DFT results

crystal, case, theory, remark, result
originally unterminated anatase TiO₂(101) in which 1.7 oxygen atoms per nm² have each been exchanged for 2 chlorine, "reaction O(surface) + 2 HCl(g) → 2 Cl(surface) + H2O(g), cell area 1.16 nm²", RPBE//r2SCAN+rVV10, not checked against measurements, "cumulative average reaction energy up to this coverage, starting from zero -0.36 eV; ΔE_r averaged over the coverage interval starting at 0.9 nm⁻² and ending at this coverage -0.35 eV"
bare (0001) face of cobalt, "reaction Hf(NMe2)4 → C8H23HfN4* + H* (by C-H scission; Hf(NMe2)4 = tetrakis(dimethylamido)hafnium) at a full inhibitor layer of 3-hexyne (bound by hexyne → C6H9* + ½ H2; 3.4 per nm²), less one molecule per cell,, cell footprint 1.47 nm², gas pressure set to 10 Pa", transition-state theory on rev-vdW-DF2//r2SCAN+rVV10, not checked against measurements; assumes that the H is carried off; with estimated vibrations, "log10 of the net rate per site in s⁻¹ at 150 °C, ignoring competing reactions -8.7; log10 of the net rate per site in s⁻¹ at 250 °C, ignoring competing reactions -8.1; log10 of the net rate per site in s⁻¹ at 350 °C, ignoring competing reactions -7.6"